DFT results

[DFT-PBEsol] TiHfCN in R3m: V/N = 10.7 Å³/atom